Computed values

tetragonal Ca2Pb3Ge3 [No. 115] | DFT-PBEsol | density of states N(E) averaged over approximately EF ± 0.2 eV 0.358 states/eV per atom